Within r2SCAN+rVV10, the (011) surface of antipolar orthorhombic (Pbca) Hf0.5Zr0.5O2 (long axis a, with water at a chemical potential of -1.5 eV from a free molecule's energy at 0 K, lowest termination found) (remark: not checked against measurements) is found to have a surface concentration of water of 4.1 H2O per nm².